compound & system & method & remark & result \\
\hline
amorphous In2O3 & O atom (bonded to 3 In; 3.25 Å from the defect) at an O vacancy holding two H (charge 0; as two H on metals; the missing O was bonded to 3 In; nearest metals In at 2.2 Å, In at 2.3 Å, In at 2.4 Å, In at 3.2 Å and In at 3.2 Å) & HSE06 on r²SCAN geometries & such values missed their lab check; a learned potential made the glass & C_Q(¹⁷O) 6.47 MHz \\
amorphous In-Ga-Zn oxide (In:Ga:Zn = 1:2:1) & O atom (bonded to 2 Ga and 1 Zn; 3.72 Å from the defect) at an O vacancy with two H 2.2 and 4.7 Å away (charge +2; as one H on metal and a hydroxyl; the missing O was bonded to 2 In, 1 Ga and 1 Zn; the metals nearest to the vacant site are Zn at 2.0 Å, Ga at 2.1 Å, In at 2.5 Å, In at 2.9 Å and Ga at 3.2 Å) & LAK on r²SCAN geometries & such values missed their lab check; a learned potential made the glass & C_Q(¹⁷O) 5.09 MHz \\
amorphous oxide with a metal composition of In:Ga:Zn = 10:1:1 & O atom (bonded to 4 In at 2.10 to 2.28 Å), defect-free, melt-quenched sample 7 & r2SCAN meta-GGA & such values missed their lab check; a learned potential made the glass & C_Q(¹⁷O) 1.66 MHz; ηQ 0.09 \\
amorphous Ga-Zn oxide (Ga:Zn = 2:1) & O atom (bonded to 3 Ga; 2.75 Å from the defect) at an O vacancy (charge +2; the missing O was bonded to 2 Ga and 1 Zn; nearest metals Ga at 2.3 Å, Ga at 2.5 Å, Ga at 2.6 Å, Zn at 3.1 Å and Ga at 3.4 Å) & HSE06 on r²SCAN geometries & such values missed their lab check; a learned potential made the glass & C_Q(¹⁷O) 6.08 MHz \\
amorphous InGaZnO4 & O atom (bonded to 1 In, 2 Ga and 1 Zn; 2.85 Å from the defect) at an O vacancy holding one H (charge -1; as H on metal; the missing O was bonded to 2 In, 1 Ga and 1 Zn; nearest metals In at 1.8 Å, Zn at 1.9 Å, Ga at 2.3 Å, In at 2.6 Å and Zn at 3.0 Å) & LAK on r²SCAN geometries & such values missed their lab check; a learned potential made the glass; it may ionize in a larger cell; metals trap two of the electrons, and in HSE06 such forms are almost never as stable as charge +1 & C_Q(¹⁷O) -2.69 MHz \\
amorphous oxide with a metal composition of In:Ga:Zn = 2:3:1 & O atom (neighbours Ga at 1.84 Å (which has 4 O), Ga at 1.91 Å (5 O), In at 2.37 Å (5 O), In at 2.39 Å (6 O); 3.91 Å from the defect) at an O vacancy holding one H (charge -1; as H on metal; the missing O was bonded to 2 In, 1 Ga and 1 Zn; nearest metals In at 1.7 Å, Zn at 2.2 Å, Ga at 2.3 Å, In at 3.1 Å and Ga at 3.4 Å) & HSE06 on r²SCAN geometries & such values missed their lab check; a learned potential made the glass; it may ionize in a larger cell; metals trap two of the electrons, and in HSE06 such forms are almost never as stable as charge +1 & C_Q(¹⁷O) 2.71 MHz; ηQ 0.46 \\
amorphous oxide with a metal composition of In:Ga:Zn = 2:1:3 & O atom (bonded to 4 Zn; 3.30 Å from the defect) at an O vacancy holding one H (charge -1; as H on metal; the missing O was bonded to 1 Ga and 3 Zn; nearest metals Ga at 1.8 Å, Zn at 1.9 Å, Zn at 2.5 Å, Zn at 2.9 Å and Zn at 3.3 Å) & LAK on r²SCAN geometries & such values missed their lab check; a learned potential made the glass; it may ionize in a larger cell; metals trap two of the electrons, and in HSE06 such forms are almost never as stable as charge +1 & C_Q(¹⁷O) 2.62 MHz \\
amorphous In-Zn mixed oxide with a molar In-to-Zn ratio of 1:3 & O atom (bonded to 1 In and 3 Zn; 2.78 Å from the defect) at an O vacancy (charge 0; the missing O was bonded to 1 In and 3 Zn; nearest metals Zn at 1.5 Å, Zn at 1.5 Å, In at 2.1 Å, Zn at 2.5 Å and Zn at 3.0 Å) & HSE06 on r²SCAN geometries & such values missed their lab check; a learned potential made the glass; it may ionize in a larger cell & C_Q(¹⁷O) -3.51 MHz \\
amorphous In-Zn mixed oxide with a molar In-to-Zn ratio of 1:2 & O atom (bonded to 1 In and 4 Zn at 1.96 to 2.46 Å), defect-free, melt-quenched sample 3 & r2SCAN meta-GGA & such values missed their lab check; a learned potential made the glass & C_Q(¹⁷O) 1.30 MHz; ηQ 0.67 \\
amorphous oxide with a metal composition of In:Ga:Zn = 3:2:1 & O atom (bonded to 2 In and 1 Ga; 2.48 Å from the defect) at interstitial H (charge +1; as a hydroxyl; nearest metals Ga at 2.5 Å, In at 2.6 Å, In at 2.8 Å, In at 3.1 Å and In at 3.3 Å) & LAK on r²SCAN geometries & such values missed their lab check; a learned potential made the glass & C_Q(¹⁷O) 4.87 MHz \\
amorphous In-Ga-Zn oxide (In:Ga:Zn = 1:4:1) & O atom (bonded to 2 Ga and 1 Zn at 1.82 to 2.08 Å), defect-free, quenched sample 7 & r2SCAN meta-GGA & such values missed their lab check; a learned potential made the glass & C_Q(¹⁷O) 4.69 MHz; ηQ 0.54 \\
amorphous In-Ga mixed oxide with a molar In-to-Ga ratio of 1:5 & O atom (bonded to 1 In and 2 Ga at 1.84 to 2.19 Å), defect-free, melt-quenched sample 4 & HSE06 on r²SCAN geometries & such values missed their lab check; a learned potential made the glass & C_Q(¹⁷O) 6.58 MHz \\
amorphous In-Ga mixed oxide with a molar In-to-Ga ratio of 3:1 & O atom (bonded to 2 In and 2 Ga; 2.44 Å from the defect) at an O vacancy holding two H (charge 0; as two H on metals; the missing O was bonded to 3 In and 1 Ga; nearest metals In at 2.1 Å, Ga at 2.2 Å, In at 2.3 Å, In at 2.4 Å and In at 3.3 Å) & r2SCAN meta-GGA & such values missed their lab check; a learned potential made the glass & C_Q(¹⁷O) 3.32 MHz; ηQ 0.59 \\
amorphous In-Ga-Zn oxide (In:Ga:Zn = 2:1:1) & O atom (bonded to 1 In, 1 Ga and 1 Zn; 2.79 Å from the defect) at an O vacancy with one H 2.1 Å away (charge -1; as H on metal; the missing O was bonded to 2 In and 1 Ga; the metals nearest to the vacant site are Ga at 1.5 Å, In at 1.7 Å, In at 2.3 Å, Ga at 3.8 Å and In at 3.9 Å) & r2SCAN meta-GGA & such values missed their lab check; a learned potential made the glass; metals trap two of the electrons, and in HSE06 such forms are almost never as stable as charge +1 & C_Q(¹⁷O) 4.86 MHz; ηQ 0.50 \\
amorphous In-Zn mixed oxide with a molar In-to-Zn ratio of 2:1 & O atom (bonded to 4 In; 3.91 Å from the defect) at an O vacancy (charge +2; the missing O was bonded to 3 In; nearest metals In at 2.3 Å, In at 2.3 Å, In at 2.4 Å, Zn at 3.1 Å and In at 3.6 Å) & r2SCAN meta-GGA & such values missed their lab check; a learned potential made the glass & C_Q(¹⁷O) -2.18 MHz; ηQ 0.41 \\
amorphous oxide with a metal composition of In:Ga:Zn = 1:3:2 & O atom (bonded to 1 Ga and 3 Zn; 3.02 Å from the defect) at an O vacancy holding one H (charge -1; as H on metal; the missing O was bonded to 2 Ga and 2 Zn; nearest metals Ga at 1.8 Å, Zn at 2.2 Å, Ga at 2.4 Å, Zn at 3.3 Å and Ga at 3.6 Å) & HSE06 on r²SCAN geometries & such values missed their lab check; a learned potential made the glass; metals trap two of the electrons, and in HSE06 such forms are almost never as stable as charge +1 & C_Q(¹⁷O) 2.54 MHz \\